1. Bi$_{4}$Ca$_{3}$Ga$_{2}$ (space group C2/c, no. 15): r²SCAN+rVV10 occupied Bi 6p band centre relative to E$_{F}$ -2.50 eV
2. Ca$_{3}$GaSb$_{3}$ (space group Pnma, no. 62): r²SCAN+rVV10 occupied Sb 5p band centre relative to E$_{F}$ -2.18 eV
3. Y2Sc4Ni3C3 (space group C2/c): r2SCAN occupied C 2p band centre relative to E$_{F}$ -1.96 eV
4. Ag$_{2}$InMgSe$_{4}$ (space group I$\bar{4}$, no. 82): r²SCAN+rVV10 occupied Se 4p band centre relative to E$_{F}$ -2.34 eV
5. CrGeTe$_{6}$ (space group C2/m, no. 12): r²SCAN+rVV10 occupied Te 5s band centre relative to E$_{F}$ -11.22 eV, n(Te 5p) per atom summed over filled states 4.1, occupied Te 5p band centre relative to E$_{F}$ -2.87 eV
6. CSi$_{2}$ThV$_{2}$ (space group P4/mmm, no. 123): r2SCAN occupied Si 3p band centre relative to E$_{F}$ -3.38 eV, n(C 2p) per atom summed over filled states 3.2, occupied C 2p band centre relative to E$_{F}$ -3.79 eV
7. Cs$_{2}$I$_{6}$InYb (space group Fm$\bar{3}$m, no. 225): r²SCAN+rVV10 occupied In 5s band centre relative to E$_{F}$ -3.75 eV, n(In 5p) per atom summed over filled states 1.3, n(I 5p) per atom summed over filled states 5.4, occupied I 5p band centre relative to E$_{F}$ -2.57 eV
8. As$_{3}$La$_{8}$SbTe$_{4}$ (space group R$\bar{3}$m, no. 166): r²SCAN+rVV10 occupied Te 5s band centre relative to E$_{F}$ -11.95 eV, n(Te 5p) per atom summed over filled states 4.4, occupied Te 5p band centre relative to E$_{F}$ -3.69 eV
9. STe$_{2}$Y$_{3}$ (space group P$\bar{3}$m1, no. 164): r²SCAN+rVV10 occupied S 3p band centre relative to E$_{F}$ -5.65 eV
10. AsBa$_{2}$BiGe (space group P2$_{1}$/m, no. 11): r²SCAN+rVV10 occupied Bi 6s band centre relative to E$_{F}$ -10.70 eV, n(Bi 6p) per atom summed over filled states 4.0, occupied Bi 6p band centre relative to E$_{F}$ -2.02 eV, n(As 4s) per atom summed over filled states 1.7, occupied As 4s band centre relative to E$_{F}$ -10.09 eV, n(As 4p) per atom summed over filled states 4.5
11. uranium diarsenide (space group Pnma, no. 62): r2SCAN occupied As 4p band centre relative to E$_{F}$ -2.81 eV
12. As$_{4}$Ga$_{3}$Zn (space group I$\bar{4}$2m, no. 121): r2SCAN occupied As 4s band centre relative to E$_{F}$ -10.45 eV, n(As 4p) per atom summed over filled states 3.8, occupied As 4p band centre relative to E$_{F}$ -2.42 eV
13. K$_{2}$Pu$_{2}$S$_{6}$V (space group C2/m, no. 12): r²SCAN+rVV10 occupied V 3d band centre relative to E$_{F}$ -1.58 eV, n(S 3p) per atom summed over filled states 4.6, occupied S 3p band centre relative to E$_{F}$ -2.86 eV
14. GeSe$_{8}$Ti$_{4}$ (space group R$\bar{3}$m, no. 166): r2SCAN occupied Se 4p band centre relative to E$_{F}$ -3.47 eV
15. Bi$_{9}$CaLa$_{2}$ (space group P4/mmm, no. 123): r²SCAN+rVV10 occupied Bi 6p band centre relative to E$_{F}$ -2.75 eV
16. Ag2TeSe3 (space group Cc): r²SCAN+rVV10 occupied Se 4p band centre relative to E$_{F}$ -3.42 eV